## NbW4Si10 (I4/mmm)
MACE-MPA-0 (machine-learned potential) results
ΔE_f: -0.39 eV/atom

## zirconium tetrafluoride (ZrF4) (P21/c), (001) surface, t_film = 7.7 Å
WC results
remark: doubtful: it includes the strain energy of another functional's geometry
specific surface energy: 0.57 J/m^2

## LiAlP2S6, substitutional lead on the phosphorus site (Pb(P)) in a sheet, 1 of 8 replaced
optB88-vdW results
net magnetic moment of the simulation cell (spin only): 0.994 Bohr magnetons
highest spin magnetic moment among all atomic sites: 0.208 Bohr magnetons

## Zn2SnSe3S (Cm)
HSEsol results
calculated bandgap energy: 1.50 eV

## Sc4IrNi2Zn (R-3m), neutral zinc monovacancy (V(Zn)), 32-atom host supercell
r²SCAN results
average DOS within approximately ±0.4 eV of the Fermi level: 0.596 states/eV per atom

## Be17Hf2 (R-3m), neutral beryllium monovacancy (V(Be)) (10-fold site), 38-atom host supercell
r²SCAN results
average DOS within approximately ±0.4 eV of the Fermi level: 0.171 states/eV per atom

## ScNi6Ge4 (P-6m2), In substituting for Ge (9-fold site), 1 in 12
r²SCAN results
energy of substitution: 1.44 eV

## strontium copper oxychloride (Sr2CuO2Cl2) (I4/mmm), neutral oxygen monovacancy (V(O)), 35-site supercell, all Δμ = 0 relative to the elemental phases
r²SCAN results
formation energy: 2.99 eV

## Ag5Sn (C2/m)
r²SCAN+SOC results
average DOS within approximately ±0.2 eV of the Fermi level: 0.236 states/eV per atom

## Sc2Cu2In (P4/mbm), (101) surface, 12.3 Å film
BEEF-vdW results
vacuum work function: 3.55 eV

## AgCu(110) surface (P4/mmm), t_film = 6.1 Å
HSE results
vacuum work function: 4.34 eV

## Hf3Se4(001) surface (C2/m), t_film = 11.8 Å
SCAN+rVV10 results
vacuum work function: 4.70 eV

## Rb2MnCu2Te4, (110) film, about 8 Å thick (on the ordered crystal's own axes), with S for the outermost Te
GGA-PBEsol results
⟨d_NN⟩: 2.593 angstrom
z_max − z_min of the atomic positions: 7.067 angstrom
nearest-neighbour distance from a substitution site to the rest of the slab: 2.123 angstrom

## MoRh4Pt4 (I4/mmm)
r²SCAN+SOC results
average DOS within approximately ±0.2 eV of the Fermi level: 0.970 states/eV per atom

## YSc6InN8 (R3m), neutral N vacancy (site 6 of 8), 48-atom cell
r²SCAN results
average nearest-neighbor outward relaxation at the defect site: 0.057 angstrom
maximum displacement of a host atom from its unrelaxed position: 0.129 angstrom

## Ti2Ta5(100) surface (I4/mmm), t_film = 6.5 Å
GGA-PBEsol results
remark: doubtful: the cells may differ in a second way, such as a distortion that only some of them made, so their differences needn't come from the stated change
vacuum work function: 3.88 eV

## V3Mo(100) surface (Immm), t_film = 9.0 Å
r²SCAN+rVV10 results
specific surface energy: 3.35 J/m^2

## Mg2Pd2In3 (C2/m), (100) surface, 4.6 Å film
HSE results
remark: doubtful
average DOS within approximately ±0.2 eV of the Fermi level: 0.453 states/eV per atom

## CuBSSe (Cc), (010) surface, 3.6 Å film
GGA-PBEsol results
VBM depth below vacuum: 5.58 eV

## TaW8 (I4/mmm), neutral Ta-on-W antisite (next to 8 W), 27-atom cell, Ta-rich
HSE results
remark: doubtful: it includes the strain energy of another functional's geometry
formation energy: -0.51 eV

## Na2LiAu3 (P63/mmc), substitutional magnesium on the sodium site (Mg(Na)), 1 of 12 replaced
PET-OMAD-S (machine-learned potential) results
energy of substitution: -0.22 eV

## Y3Ir7Ni2 (C2/m), neutral iridium monovacancy (V(Ir)) (7-fold site), 36-atom host supercell
HSE results
average DOS within approximately ±0.4 eV of the Fermi level: 0.565 states/eV per atom

## Zr6GaBi2 (P-62m), neutral Zr-on-Bi antisite, 27-atom cell
r²SCAN results
average DOS within approximately ±0.4 eV of the Fermi level: 0.657 states/eV per atom

## CsIn5S8 (C2/m)
GGA-PBEsol results
calculated largest spacing between adjacent energy levels near the Fermi level: 1.371 eV
calculated HOMO-LUMO energy gap ΔE_HL: 1.371 eV